Simulation summary

Q: What does DFT-LDA give for $\mathrm{C_{N}}$ (next to 2 Al) in Al$_4$N$_6$ScY (Cm) (16.7% C doping)?
A: The total spin moment m$_s$ of the cell is 0.978 μB and the maximum atom-resolved spin moment is 0.394 μB.